Calculated properties

crystal	space group	method	result
monoclinic Cr4 O2 S1 Se1	Pm, no. 6	r2SCAN	energy separation to the next valence band of the same spin 0.00 eV
GaHf4S8	F-43m	r2SCAN	λ_dip (reflectance) 720 nm; reflectivity at the dip 5 %
monoclinic Se6 U2 V1	C2/m, no. 12	HSE06	computed band gap in one spin channel 2.35 eV
trigonal Cs1 O8 Rh1 S2	P-3, no. 147	r2SCAN	volume 14.9 Å³ per atom
orthorhombic Ag2 Se1 Sn1 Te2	Cmc21, no. 36	r²SCAN+rVV10	stiffness coefficient c11 59.9 GPa; stiffness coefficient c12 39.1 GPa; stiffness coefficient c13 34.8 GPa; stiffness coefficient c22 60.6 GPa; stiffness coefficient c23 33.0 GPa; stiffness coefficient c33 74.1 GPa
Bi7O6F9	Aem2	r2SCAN	occupation n_6s per Bi atom 1.8; occupied Bi 6s band centre relative to the VBM -8.01 eV; occupation n_6p per Bi atom 1.2; occupied Bi 6p band centre relative to the VBM -3.78 eV; occupation n_2p per O atom 5.0; occupied O 2p band centre relative to the VBM -2.16 eV
tetragonal Au1 C1 Ca2 Ir1	P4/mmm, no. 123	r2SCAN	formation energy per atom -0.53 eV/atom
tetragonal As3 La1 Rh4	P4/mmm, no. 123	r2SCAN	orbital-resolved DOS at E_F for La 5d (eV⁻¹ per La atom) 0.74; orbital-resolved DOS at E_F for La 4f (eV⁻¹ per La atom) 0.12; orbital-resolved DOS at E_F for Rh 4d (eV⁻¹ per Rh atom) 0.43; orbital-resolved DOS at E_F for As 4s (eV⁻¹ per As atom) 0.040; orbital-resolved DOS at E_F for As 4p (eV⁻¹ per As atom) 0.26
monoclinic I1 Mn1 Ni1 O6	C2/c, no. 15	r²SCAN+U	magnitude of m_s(Ni) with SOC 1.62 μ_B; magnitude of m_s(Mn) with SOC 3.65 μ_B; total spin magnetic moment with spin-orbit coupling 6.00 μB per formula unit
monoclinic Ga2 O9 Y4	P21/c, no. 14	r2SCAN	occupation n_2p per O atom 5.0; occupied O 2p band centre relative to the VBM -1.62 eV
trigonal Nb1 Se1 Te1	P3m1, no. 156	r²SCAN+rVV10	interband imaginary permittivity ε″ at 0.5 eV 27; interband imaginary permittivity ε″ at 0.75 eV 24; interband imaginary permittivity ε″ at 1 eV 20; interband imaginary permittivity ε″ at 1.25 eV 14; interband imaginary permittivity ε″ at 1.5 eV 9.7; interband imaginary permittivity ε″ at 2 eV 6.8
tetragonal Cu2 O2 Se2 Sr2 Zn1	I4/mmm, no. 139	r²SCAN shifted to the HSE06 gap	long-wavelength index of refraction 2.46; ε_inf 6.04; n(589 nm) 2.66; birefringence in the long-wavelength limit 0.024; birefringence value (Δn) at λ = 589 nm 0.007; direct-transition absorption onset at α = 1 × 10⁴ cm⁻¹ 2.02 eV